- monoclinic Li₃Al₂GaO₆ in #8: HSE06 (remark: doubtful: it includes the strain energy of another functional's geometry) excess enthalpy over a mechanical mixture of R3m LiAlO₂ and R3m LiGaO₂ -2.889 meV atom⁻¹